the Pt5Ga3/AlGaN2(000-1) metal-semiconductor junction was studied in DFT (r2SCAN), where its energy per unit interface area equals 1.50 J m⁻².

the PdZn/zinc oxide (10-10) metal-semiconductor junction was studied in DFT (r2SCAN), where its energy per unit interface area equals 1.44 J m⁻².

the erbium monosilicide/cadmium telluride (001) metal-semiconductor junction was studied in DFT (r2SCAN), where its energy per unit interface area equals 0.03 J m⁻².

the PtZn/gallium nitride (0001) metal-semiconductor junction was studied in DFT (r2SCAN), where its energy per unit interface area equals 1.22 J m⁻².

the tungsten carbide/germanium(111) metal-semiconductor junction was studied in DFT (r2SCAN), where its energy per unit interface area equals 2.56 J m⁻².

ZrGa2 on GaN(000-1) was studied in DFT (r2SCAN), where its energy per unit interface area equals 0.85 J m⁻².

the Ni3Sn4/AlGaN2(0001) metal-semiconductor junction was studied in DFT (r2SCAN), where its energy per unit interface area equals 1.47 J m⁻².

the RuGa/4H-SiC(0001) metal-semiconductor junction was studied in DFT (r2SCAN), where its energy per unit interface area equals 1.51 J m⁻².